First-principles data

## Ca-Hf co-doped wurtzite GaN with 16.7% Ca and 16.7% Hf on the cation sites, (0001) film, ε$_{xx}$ = ε$_{yy}$ = -2%, single SQS cell (Ga$_{32}$Ca$_8$Hf$_8$N$_{48}$)
PBEsol results
remark: not checked against measurements
√(C$_{33}$^D/ρ): 6.33 km s⁻¹

## stepped Ir(211) slab with one In-for-Ir substitution in its topmost atomic plane
rev-vdW-DF2 results
remark: this method missed its lab check on pure metals
substitution energy E$_{sub}$ with InH$_3$ gas minus 3/2 H$_2$ as the In reservoir and solid Ir as the Ir reservoir: -4.10 eV
segregation energy relative to the equivalent site 4.6 Å below the surface (negative if this site is favored): -2.83 eV

## amorphous Al$_2$O$_3$ film surface with an areal OH density of 7.2/nm², reaction [C4H12NSi]* + Mo(C6H6)2 → [C4H12NSi]Mo(C6H6)* + C6H6 at a full inhibitor layer of bis(dimethylamino)dimethylsilane (bound by SiMe2(NMe2)2 + H* → SiC4H12N* + C2H7N; 1.8 per nm²), less one molecule per cell,, supercell area of 1.11 nm²
r²SCAN+rVV10 results
remark: an unconfirmed saddle; one patch of a glass that a learned potential made; the slab has a lower form
reacting Mo-N distance at the transition state: 2.49 Å
reacting molybdenum–carbon distance at the transition state, shortest of 6: 2.26 Å
transition-state Mo···C separation, maximum of 6 reacting pairs: 2.79 Å

## Li-Ir-In compound Li$_2$IrIn (#216), r2SCAN lattice parameters and atomic positions
r²SCAN + Boltzmann transport with a constant relaxation time results
remark: this method missed its lab check on Hall coefficients for a constant mean free path; the mean Hall coefficient's sign depends on the scattering that is assumed
low-field ordinary Hall constant at 295 K (positive if hole-like): 0.510 ×10⁻¹⁰ m³/C

## a-InGaZnO (In:Ga:Zn = 1:3:6), O atom (bonded to 1 In, 1 Ga and 1 Zn; to 1 Ga and 2 Zn without the defect; 3.73 Å from the defect) at an O vacancy (charge +2; the missing O was bonded to 1 Ga and 3 Zn; nearest metals Zn at 2.0 Å, Zn at 2.5 Å, Zn at 2.7 Å, Ga at 2.8 Å and Ga at 3.1 Å)
HSE06 on r²SCAN geometries results
remark: such values missed their lab check; a learned potential made the glass; includes a lasting rearrangement of the glass
NQCC C_Q for ¹⁷O: 4.23 MHz

## slab model of the orthorhombic Pbcn ZrO$_2$ (110) surface (free-standing, 4 cation layers), hkl in the 5.0 × 5.6 × 5.2 Å cell setting, 2 H$_2$O/39 Å² adsorbed on each face
PBEsol on r²SCAN+rVV10 geometries results
remark: the same calculation in r2SCAN+rVV10 missed its lab check; the Pbcn crystal isn't quite a minimum; it may have no barrier to the lower form; only metastable
surface energy γ (mean of both faces, relative to the crystal and free H2O at 0 K): -0.04 J m⁻²
total-energy change on adsorption per H$_2$O added to the pristine slab (negative if stabilizing): -1.669 eV

## gaseous Zn(CF3)2⁺, doublet, cation of: bis(trifluoromethyl)zinc
ωB97X-D3(BJ) results
shortest central atom–ligand distance d(Zn–C): 2.171 Å
maximum centre-to-ligand Zn–C distance: 2.181 Å
C–Zn–C valence angle: 179 degrees

## polar orthorhombic (Pca21) HfO2 with Sm on 12.5% of the cation sites and compensating vacancies on 3.12% of the O sites, stress-free, one quasi-random Hf28Sm4O62 cell
PBEsol results
remark: not checked against measurements
unit-cell dimension a: 5.258 Å
lattice constant b: 5.069 Å
c: 5.123 Å

## Mo$_2$C (dimolybdenum carbide) (#60), vacancy-mediated migration of ruthenium, replacing molybdenum, paired with a molybdenum vacancy, with a < c < b
optB86b-vdW on r²SCAN geometries results
remark: not checked against measurements
impurity–vacancy binding energy (positive if attractive): 0.36 eV

## amorphous InGaZnO$_4$ generated with a cooling rate of 3 K/ps, Ga atom (neighbours O at 1.82, 1.86 and 1.86 Å; nearest metal Zn at 2.96 Å; 2.03 Å from the defect) with the most spin in its sphere at an O vacancy holding one H (charge 0; as H on metal; the missing O was bonded to 1 In, 1 Ga and 1 Zn; nearest metals Ga at 2.0 Å, In at 2.0 Å, Zn at 2.1 Å, Zn at 2.8 Å and Ga at 3.0 Å)
r2SCAN results
remark: a learned potential made the glass; it may ionize in a larger cell; this form is never the stable one in HSE06
integrated s spin density within the atom's PAW sphere: 0.084 electrons
p component of the local spin magnetization in the PAW sphere: 0.083 electrons
n$_d$↑ − n$_d$↓ in the atom's PAW sphere: 0.006 electrons

## gaseous LaMeCl2, name: dichloro(methyl)lanthanum
ωB97M-V//ωB97X-D3(BJ) results
remark: not checked against measurements
vertical ionisation energy (VIE): 9.00 eV
AIE: 8.15 eV
vertical EA: 0.99 eV
EA_adiab: 1.07 eV
VDE of the anion: 1.17 eV

## the gas-phase dissociative electron attachment e⁻ + C2F3 → C2F2 + F⁻, parent molecule: trifluorovinyl radical
B2GP-PLYP-D3(BJ)//ωB97X-D3(BJ) results
remark: not checked against measurements
0 K thermochemical limit for the reaction: -0.28 eV

## ZrO$_2$ in the tetragonal P42/nmc structure with Lu replacing 6.25% of the cations, charge-balanced by vacancies on 1.56% of the O sites, on a (001) polar-phase template at 0% epitaxial strain, in its own energetically favored orientation, one Zr$_{30}$Lu$_2$O$_{63}$ quasirandom configuration
r2SCAN results
remark: the same calculation in r2SCAN+rVV10 missed its lab check
direction-averaged clamped-strain static permittivity: 51.2
static relative permittivity perpendicular to the film plane, strain held fixed, 4-fold axis lying in the plane: 67.9
lowest eigenvalue of the clamped static dielectric tensor: 19.6
ε$_2$^S (static, ε$_1$^S ≤ ε$_2$^S ≤ ε$_3$^S, principal values): 61.1
maximum principal value of the clamped static dielectric tensor (constant strain): 72.9

## aqueous-phase oxidation by peroxyacetic acid of the Si-Si bond in silicon modeled as a SiH$_2$(OH)-Si(SiH$_3$)$_3$ cluster, stepwise oxidative pathway, 1 M etchant, 3 added explicit waters
PBE0-D3(BJ)/SMD//B3LYP-D4 results
remark: this method missed its lab check
overall free-energy barrier ΔG‡ (25 °C, largest climb from the reactants or any earlier minimum): 67.7 kJ mol⁻¹
per-bond log10 TST rate (rate in s⁻¹) for 1 M etchant at T = 25 °C: 0.9

## ScBr$_3$* + H* → ScBr$_2$* + HBr* on Al$_3$Sc(111) (Al/Sc termination)
r²SCAN+rVV10//rev-vdW-DF2 results
remark: this method puts whole depositions too far uphill
energy change of the surface reaction, each species adsorbed on its own: 2.70 eV

## CH$_2$CHCH(a) → CHCHCH(a) + H(a) on the Mo(110) facet
harmonic transition-state theory on rev-vdW-DF2 results
remark: this method missed its lab check on barriers
log10 of the forward rate constant in s⁻¹ at 200 °C: 10.3
log10 of the forward rate constant in s⁻¹ at 300 °C: 10.8
log10 of the forward rate constant in s⁻¹ at 400 °C: 11.2
log10 of the site-normalized backward rate constant in s⁻¹ at unit coverages, 300 °C: 5.6

## a single Mo adatom on W(110) with Pt in a quarter of its top layer
transition-state theory on r²SCAN+rVV10 results
remark: not checked against measurements; the added element's arrangement is assumed
single-path hopping rate in the most favorable direction at 25 °C: 4.5e-08 s⁻¹
single-path hopping rate in the most favorable direction at 100 °C: 0.00043 s⁻¹
single-path hopping rate in the most favorable direction at 250 °C: 15 s⁻¹
single-path hopping rate in the most favorable direction at 400 °C: 4900 s⁻¹

## aqueous conversion of [Cu(SO4)(H2O)3]⁻ (roughly tetrahedral, singlet, ligand bound by 1 sulfuryl O) to [Cu(SO4)(H2O)]⁻ (linear, singlet, ligand bound by 1 sulfuryl O), balanced by liquid water; ligand, in any protonation state: sulfate
r²SCAN-D4/SMD//B3LYP-D4 with no outer waters results
remark: not checked against measurements
standard Gibbs free energy change at 25 °C: 1.0 kJ mol⁻¹

## gaseous GaH, name: gallium monohydride
ωB97M-V//ωB97X-D3(BJ) results
remark: not checked against measurements; more diffuse functions might bind the anion more
EA_adiab: 0.05 eV
VDE of the anion: 0.04 eV

## gas-phase dissociative ionization e⁻ + SiH2(NMe2) → SiH(NMe2) + H⁺ + 2 e⁻
r²SCAN-D4//ωB97X-D3(BJ) results
remark: not checked against measurements
0 K thermochemical limit for the reaction: 15.96 eV

## wurtzite zinc(II) oxide (#186), Mg$_\text{Zn}$ center, defect charge q = 0, n$_{def}$ = 1 × 10^20 cm^-3, orientation-averaged
PBEsol (partly with r²SCAN force constants) + T-matrix and Boltzmann transport results
remark: the same calculation in r2SCAN missed its lab check
phonon thermal conductivity at 300 K with the defect's mass mismatch but unchanged force constants: 42.6 W m-1 K-1
lattice thermal conductivity at 300 K with defect scattering from force-constant changes only: 45.5 W m-1 K-1

## reaction 6 RuSi(s) + Si3H8(g) → 3 Ru2Si3(s) + 4 H2(g)
r²SCAN+rVV10//rev-vdW-DF2 results
remark: not checked against measurements
reaction energy (electronic): -2.20 eV
Gibbs free energy change at 200 °C for gaseous reactants and products each at 1 bar: -3.56 eV
Gibbs free energy change at 300 °C for gaseous reactants and products each at 1 bar: -3.81 eV
Gibbs free energy change at 400 °C for gaseous reactants and products each at 1 bar: -4.07 eV

## m-HfO$_2$ (P21/c) with 75 cat.% Zr filling consecutive cation layers one by one along the polar phase's a axis, relaxed lattice, Zr$_{24}$Hf$_8$O$_{64}$ simulation cell
r²SCAN+rVV10 results
remark: not checked against measurements
E − E_Pca2_1: -36.5 meV per formula unit

## 4H-silicon carbide (#186), Sc$_\text{C}$ center, 4H, C(h) site, q = +1, Sc off-site in an interstitial-vacancy-like geometry
HSE06 results
remark: from a small supercell, whose images affect the defect strongly
d(Sc–C) for the 2 closest C neighboring Sc or its starting site: 2.18 Å
Sc–C bond-stretching force constant k (2 closest C among the neighbours of Sc and of its original site): 8.1 eV/Å²
interatomic distance between Sc and the closest of the silicon atoms neighboring it or its unrelaxed position: 2.24 Å
Sc–Si bond-stretching force constant (closest Si atom among the neighbours of Sc and of its original site): 17.1 eV/Å²
distance r(Sc–Si) for the 2nd to 3rd nearest of the Si atoms adjacent to Sc or to its site before relaxation: 2.35 Å
longitudinal force constant between Sc and each of the 2nd to 3rd nearest Si atoms neighboring it or its starting site: 13.3 eV/Å²

## EtSH adsorbed on bare TiN(111), ending in Ti, intact molecule, surface coverage 1.08 nm^-2
rev-vdW-DF2 results
remark: the same calculation in r2SCAN+rVV10 missed its lab check; at best metastable, as a reacted form is lower in r2SCAN+rVV10
energy of adsorption, negative when adsorption is favorable: -1.96 eV

## Al-Hf compound Al$_3$Hf (#139), Vac$_\text{Al}$ center, TiAl3 prototype, Wyckoff site with 4 equivalent positions per conventional cell, site symmetry -4m2
PBEsol + dilute-defect thermodynamics with r²SCAN vibrations results
remark: the same calculation in r2SCAN missed its lab check on diffusion in compounds
log10 of the equilibrium defect site fraction (per lattice site) at 400 °C, on-stoichiometry: -19.5
log10 of the equilibrium defect site fraction (per lattice site) at 400 °C, 0.2 at.% Al excess: -22.0
log10 of the equilibrium defect site fraction (per lattice site) at 400 °C, 0.2 at.% Hf excess: -17.9

## oxygen vacancy near the a-Al$_2$O$_3$/a-InGa$_3$Zn$_2$O$_8$ interface, 1.1 Å into the amorphous InGa3Zn2O8 from interface 1, total charge 0, reaction: the O vacancy + H2 → 2 H on its cations
r²SCAN+rVV10 results
remark: one path at one site in one model; not checked against measurements
E$_{IS}$ − E(site⁰) − E(H$_2$, gas): 0.30 eV
E$_{TS}$ relative to neutral site + H$_2$(g): 0.87 eV
formation energy of the final state from the neutral site and gas-phase H$_2$: -0.53 eV

## monoclinic hafnium dioxide (#14), N$_\text{O}$–N$_\text{O}$ center, charge +2, spin 1, on the O site with 3 Hf at a mean 2.08 Å and the O site with 3 Hf at a mean 2.08 Å, about C1 symmetry, nucleus: O with 4 Hf at 2.15 to 2.25 Å, 2.84 Å from the atom with the most spin
DD-PBE0 on HSE06 geometries results
remark: the sign means little, as η is near 1
¹⁷O C$_Q$: -0.72 MHz

## wurtzite Ga0.75Sc0.25N with La on 2.08% of the cation sites, stress-free, one quasi-random Ga35Sc12LaN48 cell
LDA results
remark: not checked against measurements
basal-plane static dielectric constant at fixed strain: 11.10
static dielectric tensor component ε$_{33}$ at fixed strain: 13.50

## CsCl-type TiRu, r2SCAN lattice parameters and atomic positions
LAK results
ρ₀ × λ, isotropic constant electron mean free path: 17.8 ×10⁻¹⁶ Ω m²

## the first transition state in the aqueous cleavage of the Si-Si bond of Si(OH)-Si across the dimer of a nine-atom cage cut from Si(100) and capped with H (a cluster model of silicon) by HF2⁻, 3 further explicit waters, etchant at 1 mol/L, associative path; at this point: Si-F forms and 2 H transfers
B3LYP-D4/C-PCM results
length of the Si–Si bond to the leaving group: 2.376 Å
imaginary-mode frequency ν$_i$ (magnitude): 132 1/cm
interatomic distance r(Si-F) for the developing bond: 2.166 Å
angle between the forming bond and the leaving-group bond: 78 degrees

## tetragonal barium titanium oxide, N$_\text{i}$ center, at the chemical-potential limit giving the lowest formation energy, Δμ(N) = -1.03 eV (elemental reference)
r²SCAN with HSE06 band edges results
remark: the perfect host is probably unstable at 0 K; a lower state may be missing; not checked against measurements
formation energy in the +3 charge state with the Fermi level at the valence band maximum: 0.82 eV
formation energy in the +2 charge state with the Fermi level at the valence band maximum: 2.04 eV
formation energy in the +1 charge state with the Fermi level at the valence band maximum: 3.87 eV
formation energy in the 0 charge state with the Fermi level at the valence band maximum: 5.53 eV
formation energy in the -1 charge state with the Fermi level at the valence band maximum: 7.87 eV
formation energy ΔE$_f$ with the Fermi level at the center of the bandgap: 5.34 eV